DFT results

PBEsol on r2SCAN geometries predicts that the recoil ejection of MoF from the surface of initially adsorbate-free Mo(110) slab with F added at an areal density of 1.2 nm⁻² (kick along the outward normal to the group MoF as a whole with ligands that it shared with its neighbours, which has 10 Mo-Mo and 2 F-Mo bonds to the surface and whose Mo lies 1.48 Å below the highest atom, 0.84 nm² cell at 0 K) (remark: the same calculation in r2SCAN missed its lab check on differences between elements' cohesive energies) has a neutral MoF removal energy at frozen geometry of 10.05 eV.